{"compound": "Ta", "space_group": "#229", "system": "Pd(Ta)-Va(Ta), most stable configuration on the diffusion path", "method": "RPBE", "remark": "the same calculation in PBEsol missed its lab check", "lowest eigenvalue of the elastic dipole tensor (positive for lattice expansion) [eV]": -14.0, "median of the three elastic dipole tensor eigenvalues (positive when the crystal tends to expand) [eV]": -14.0, "P_1 (elastic dipole principal values ordered P_1 ≥ P_2 ≥ P_3, positive for dilatation of the crystal) [eV]": -13.3}
{"compound": "bare Pt(111)", "system": "ordered monolayer of the carboxylic acid C7H6O2 (R-COOH → RCOO* + ½ H2, R = phenyl), 5 molecules per nm², 2 per cell", "method": "rev-vdW-DF2", "remark": "this kind of calculation missed its lab check; such changes were mostly too negative", "ΔΦ [eV]": -2.34}